Calculated properties

Within DFT (r2SCAN), orthorhombic WCrFe in #74 is found to have a K0 of 230 GPa.
orthorhombic Ca3Zn2Al9 in #71 was studied in DFT (r2SCAN), where its K0 equals 62 GPa.
Within r²SCAN+rVV10, monoclinic K4(CO3)2·3H2O in #15 is found to have a K0 of 38 GPa.
Y4RuIn3 in P4/mmm was studied in DFT (r2SCAN), where its K0 equals 72 GPa.
orthorhombic Pd3Au2B in #71 was studied in DFT (r2SCAN), where its K0 equals 160 GPa.
Within DFT (r2SCAN), tetragonal CaLa3Zn4 in #123 is found to have a K0 of 46 GPa.
Within DFT (r2SCAN), orthorhombic YIrSi2 in #63 is found to have a K0 of 142 GPa.
triclinic Ni2PtSe4 in #2 was studied in DFT (r2SCAN), where its K0 equals 86 GPa.
Within DFT (r2SCAN), orthorhombic Sr3AgAl4 in #59 is found to have a K0 of 37 GPa.
TiNb10 in C2/m was studied in DFT (r2SCAN), where its K0 equals 168 GPa.
Within DFT (r2SCAN), orthorhombic RhIn5 in #51 is found to have a K0 of 68 GPa.
Within DFT (r2SCAN), monoclinic Sc6Ge2BiTe3 in #12 is found to have a K0 of 69 GPa.